Calculated properties

Formula	Space group	Theory	Electron effective mass m* [m_e]
CsMgP	P4/nmm	PBEsol	0.42
CaLa₂ZrO₆	P2₁/c	r2SCAN+D3(BJ)-ATM	1.98
ordered Rb₀.₅K₁.₅SnI₆	P1	PBEsol	0.59
Li₃Hg₂In₃Se₆S₂	P1	HLE16	0.31